DFT results

With r²SCAN+U, we obtain for Na2ZnCoF6 [P21/c] a pressure derivative of the band gap of -10.8 meV/GPa, a theoretical hydrostatic deformation potential of the gap (dE_g/dlnV) of 0.84 eV, a theoretical volume deformation potential of the minimum direct band gap of 0.76 eV, a fractional change in magnetic moment per fractional change in volume of -0.01 and a bulk modulus of 77.7 GPa.